When a neutral vacancy on the bromine sublattice (site 2 of 2) in K2CsBr3 (space group Immm, orthorhombic) (cell size N_atoms = 30) is calculated with HSE, the mean outward displacement of first-shell atoms from the defect site is 0.031 Å and the largest displacement of a host atom is 0.146 Å.
When the (100) facet of Al5Ni2Nb (space group I4/mmm, tetragonal) (d_slab = 5.9 Å) is calculated with GGA-PBEsol, the surface formation energy is 1.9 J/m2.
We ran GGA-PBEsol on AlIn3N2AsP (space group P1, triclinic) and found that its mean density of states in a window of roughly ±0.4 eV centred on E_F is 0.063 states/eV per atom and its ΔH_mix relative to In3AlN2As2 (Pm) and In3AlN2P2 (Pm) is 3.166 meV/atom.
When a gallium-for-silicon substitution in ZnCu2SiSe4 (space group Pmn21, orthorhombic) (1 out of 4) is calculated with r²SCAN, the unit-cell edge length a is 7.733 Å, the length of lattice vector b is 6.799 Å, the unit-cell parameter c is 6.475 Å, the mean distance between the dopant and its 4 nearest neighbours is 2.406 Å and the per-atom volume change ΔV/V_0 is 0.704 %.